DFT results

Be2 Cu1 Ga1 Te4 [I-4] by HSE06+D3 → magnetic moment per atom 0.00 Bohr magnetons per atom
ordered UNBr0.5Cl0.5 [P4mm] by r²SCAN → calculated energy band gap 0.00 eV
(H3O)Br [R3m] by evGW0 → calculated energy band gap 7.84 eV
Al2 Cd1 Po1 Te3 [P1] by HSE06+D3 → calculated minimum vertical gap between the valence and conduction bands 2.38 eV, ρ_calc 5.74 g/cm³, energy relative to competing phases 1 meV per atom
Al1 F6 Tl1 [R-3] by optB86b-vdW → formation energy -2.75 eV atom⁻¹
Mo1 O5 P1 [P4/n] by r²SCAN → formation energy -2.23 eV atom⁻¹
Ru: the Ru(0001) surface with 2 O and 1 H added, structure a17c59 by PBEsol → energy referenced to the starting point -0.35 eV
N1 Sb1 Th1 Zn1 [P4/nmm] by r²SCAN → ρ_calc 8.49 g/cm³, energy relative to competing phases -69 meV per atom, atomization energy per atom 4.87 eV atom⁻¹
Ce1 Pa2 [P6/mmm], (10-11) slab by PBE → WF 3.35 eV
MgI [P-3m1], (10-13) surface by r2SCAN+rVV10 (remark: perhaps lowered by a distortion) → surface formation energy 0.21 J m-2
As3 Ni4 Te2 [R3m] by r²SCAN → magnetic moment per atom 0.00 Bohr magnetons per atom
Ge with 50% Si, doped with 10^19.5 cm⁻³ Ga, grown at 900 °C by r2SCAN (remark: an upper limit) → log10(compensating charge concentration [cm^-3]) 12